Within r2SCAN+rVV10, PSeS3 [P21/c, No. 14] is found to have an elastic constant (C44) of 16.6 GPa, an elastic constant (C55) of 8.1 GPa, an elastic constant (C66) of 8.3 GPa, an elastic constant (C15) of 4.2 GPa, an elastic constant (C25) of -2.1 GPa and an elastic constant (C35) of -7.3 GPa. Within r2SCAN+rVV10, C24H27N3O8SZn [P1, No. 1] is found to have an elastic constant (C11) of 26.6 GPa, an elastic constant (C12) of 14.5 GPa, an elastic constant (C13) of 10.3 GPa, an elastic constant (C22) of 31.0 GPa, an elastic constant (C23) of 27.4 GPa and an elastic constant (C33) of 44.8 GPa.